Calculated properties

1. 4-layer stack of MoSi2N4 in AbBcBbA BcCaCcB CaAbAaC BcCaCcB stacking, sites lettered from the bottom, anions in capitals: r2SCAN+rVV10 (remark: not checked against measurements) CBM weight on layer 1 from the bottom 0.00 %, CBM weight on layer 2 from the bottom 0.00 %, CBM weight on layer 3 from the bottom 100 %, CBM weight on layer 4 from the bottom 0.00 %